Computed values

* gaseous ScCl3(py)⁻, doublet, anion of: trichloro(pyridine)scandium: ωB97X-D3(BJ) zero-point energy 2.487 eV
* amorphous Al2O3 on (-201) β-Ga2O3, Al atom (bonded to 3 O at 1.75 to 1.77 Å and 1 H at 1.75 Å; bonded to the added H; 0.5 Å into the amorphous Al2O3 from the interface) at an O vacancy with added H (charge +1; 0.9 Å into the amorphous Al2O3 from the interface) in a stack: hybrid DFT (HSE06) (remark: one small model of the interface; the glass has partly ordered) intrinsic-atomic-orbital (IAO) charge of Al (ground state) 1.27 e
* the reaction Si2H6* → 2 SiH3* on Si-terminated NbSi2(10-12) precovered with 5.2 I per nm², 1.53 nm² cell: harmonic transition-state theory on RPBE//rev-vdW-DF2 (remark: the surface itself rearranges; an adsorbed state may be short-lived; the layer rearranges into a higher form than its reference, and a lower one may exist; no saddle, and the path may rise further; the reactant is unbound in this method, so this means little) log10 of the forward rate constant in s⁻¹ (200 °C) -9.9, log10 of the forward rate constant in s⁻¹ (300 °C) -6.4, log10 of the forward rate constant in s⁻¹ (400 °C) -3.9
* gaseous ZnCl(OEt), name: chloro(ethoxo)zinc: binary-encounter-Bethe (BEB) theory on G0W0 levels//ωB97X-D3(BJ) (remark: not checked against measurements) total electron-impact ionization cross section at 12 eV 0.281 Å², total electron-impact ionization cross section at 15 eV 1.60 Å², total electron-impact ionization cross section at 20 eV 4.39 Å², total electron-impact ionization cross section at 30 eV 8.59 Å², total electron-impact ionization cross section at 50 eV 12.3 Å², total electron-impact ionization cross section at 70 eV 13.4 Å²
* SiO2(101) (α-cristobalite, 4.9 single silanols/nm²), band of the torsion of OH bonded to Si (mixed with the C-C stretch of CH3 bonded to C; N-Si stretch of SiH2 bonded to N and O; the higher in wavenumber of 2 such; one mode per cell) at the reacting site after the step O-SiMe3* + SiH2(NEt2)2 → O-SiH2(NEt2)* + SiMe3(NEt2) (earlier: SiMe3(NMe2) binds at O-H and loses NMe2 as HNMe2), supercell cross-section 1.6 nm²: r²SCAN+rVV10 (remark: the product may have lower forms) share of the named motion in the band 20 %
* ferroelectric orthorhombic hafnium oxide, F-Sr pair (FO–SrHf), charge 0, spin 1/2, on the O site with 3 Hf at a mean 2.10 Å, about C1 symmetry, nucleus: Hf with 7 O at 2.03 to 2.27 Å, 3.99 Å from the atom with the most spin: r²SCAN on HSE06 geometries (remark: this charge is never the stable one; the electron may be partly the host's own) net spin on the atom (in its Voronoi cell) 0.008 electrons
* the reaction AlH2(acac)* → AlH(acac)* + H* on Mo(110), acac: acetylacetonate: rev-vdW-DF2 (remark: this method missed its lab check) activation barrier from the adsorbed reactant 0.07 eV, energy of the transition state relative to the gas-phase reactant -3.45 eV
* amorphous In-Ga-Zn oxide (In:Ga:Zn = 2:3:1), O atom (bonded to 3 In; 2.57 Å from the defect) at an O vacancy (charge +2; the missing O was bonded to 1 In and 2 Ga; nearest metals Ga at 1.9 Å, In at 2.0 Å, Ga at 2.2 Å, In at 2.9 Å and Ga at 3.6 Å): HSE06 on r²SCAN geometries (remark: such values missed their lab check; a learned potential made the glass; includes a lasting rearrangement of the glass) quadrupole coupling C_Q of ¹⁷O 6.94 MHz
* W (tungsten) (space group Pm-3n, no. 223), vacancy-mediated migration of Sb, occupying the W lattice site, associated with a missing W atom: RPBE on r²SCAN geometries (remark: not checked against measurements) migration barrier (in all three dimensions) 3.46 eV, top of the highest hop in which the guest moves (above the lowest guest-vacancy pair) 1.30 eV, solute-vacancy binding energy (positive if they attract) 1.13 eV
* amorphous TaC with one Ta atom replaced by Pt, mean of the per-site values: PBEsol on r²SCAN geometries (remark: not checked against measurements; a learned potential made the glass) substitution energy (against bulk Pt and bulk Ta) 2.16 eV
* monoclinic zirconia, Sc-Y pair (ScZr–YZr), charge -1, spin 1/2, about C1 symmetry, nucleus: Zr with 7 O at 2.06 to 2.29 Å, 4.88 Å from the atom with the most spin: DD-PBE0 on HSE06 geometries (remark: this charge is never the stable one; the isotropic part lacks core polarization) axial ⁹¹Zr hyperfine coupling b (A∥ = a + 2b) -0.49 MHz
* reaction Al(Me-amd)(CH3)* → Al(Me-amd)* + CH3* on Al/Cu-terminated η2-CuAl(001) (axes b < c < a), Me-amd: N,N'-dimethylacetamidinate: r²SCAN+rVV10//rev-vdW-DF2 (remark: this method puts whole depositions too far uphill) reaction energy (each species adsorbed separately) 0.93 eV
* HfSiO4 (hafnium silicate) (space group I41/amd, no. 141), La-P pair (LaHf–PSi), charge -1, spin 1/2, about C1 symmetry, nucleus: Si with 4 O at 1.62 to 1.63 Å, 3.29 Å from the atom with the most spin: PBEsol on HSE06 geometries (remark: this charge is never the stable one) net spin on the atom (in its Voronoi cell) 0.011 electrons
* otherwise clean GaP(001) 2×4 surface with mixed dimers, reaction PH3(g) + Cl* → PH2* + HCl(g) (exchange with a surface group; the molecule's H atom bonds to the surface group's Cl atom, and the rest of the molecule stays on the surface) at a surface Ga atom, one P neighbour carrying H, 2.36 nm² slab cell: transition-state theory on rev-vdW-DF2//r²SCAN+rVV10 (remark: not checked against measurements; a lower path may exist; the barrier may be largely the molecule's release from another site; the products lie above the transition state) log10 of the rate of crossing the barrier in s⁻¹ (from the gas at 1 Torr, per free site, 400 °C) -1.8, log10 of the rate of crossing the barrier in s⁻¹ (from the gas at 1 Torr, per free site, 550 °C) -0.9, log10 of the rate of crossing the barrier in s⁻¹ (from the gas at 1 Torr, per free site, 700 °C) -0.3, log10 of the rate constant of crossing the barrier in s⁻¹ (from the adsorbed state, 400 °C) 4.0, log10 of the rate constant of crossing the barrier in s⁻¹ (from the adsorbed state, 550 °C) 5.5, log10 of the rate constant of crossing the barrier in s⁻¹ (from the adsorbed state, 700 °C) 6.5
* the reaction Al(CH3)3* → Al(CH3)2* + CH3* on Al-terminated γ-TiAl(110) precovered with 4.4 N(CH3)2 per nm², 1.37 nm² cell: optB88-vdW//rev-vdW-DF2 (remark: the same calculation in rev-vdW-DF2 missed its lab check on clean surfaces' barriers; the saddle has no imaginary mode on a rigid slab; the layer rearranges into a higher form than its reference, and a lower one may exist; it binds differently on the clean surface) energy of the transition state less that on the clean surface, both relative to the gas 1.80 eV
* the reaction Ir(cod)(Cp)* → Ir(cyclo[CCH2CH2CHCHCH2CH2CH])(Cp)* + H* on Ir(211) precovered with 1.6 (Cp) per nm², 1.82 nm² cell, cod: 1,5-cyclooctadiene: rev-vdW-DF2 (remark: this method missed its lab check on clean surfaces' barriers; an adsorbate's ring lies on the surface, and has nearly left its metal; the barrier may be far too high, as the path may not begin at the reactant's lowest pose) activation barrier from the adsorbed reactant 0.75 eV